First-principles data

* Mg-Ta co-doped wurtzite AlN with 16.7% Mg and 8.33% Ta on the cation sites, (0001) layer biaxially strained by +2%, one Al36Mg8Ta4N48 quasirandom cell, no configurational averaging: PBEsol (remark: not checked against measurements) cell parameter a 3.252 Å, unit-cell edge c 4.936 Å
* perovskite SrTiO3 with 1 La for Sr and 1 Al for Ti in 4 formula units, lowest arrangement found, (001) film clamped to the lattice of SrMoO3, space group P1, pseudocubic axes a ≤ b: r²SCAN+rVV10 (remark: not checked against measurements; for one orientation of the dopants) lattice parameter along the a axis 3.961 Å, unit cell parameter b 3.961 Å, cell parameter along the c axis 3.804 Å, cell volume divided by the number of formula units 59.68 Å3, average cation–anion–cation bond angle between linked octahedra 169.5 degrees
* Zr-doped layered hexagonal AlN with charge-compensating cation vacancies (Zr on 12.5%, vacancies on 4.17% of cation sites), layers held flat, cell and ions relaxed to zero stress, single Al40Zr6N48 SQS cell: r²SCAN (remark: not checked against measurements) cell parameter a 3.353 Å, unit-cell edge c 4.260 Å
* Pca21-phase Hf0.5Zr0.5O2 doped with 12.5% Gd and 6.25% Ge (cation-site basis) and containing 3.12% compensating O vacancies (O-site basis), cell and ions relaxed to zero stress, single Hf13Zr13Gd4Ge2O62 SQS cell: r²SCAN+rVV10 (remark: not checked against measurements) cell parameter a 5.245 Å, b-axis lattice parameter 5.103 Å, unit-cell edge c 5.119 Å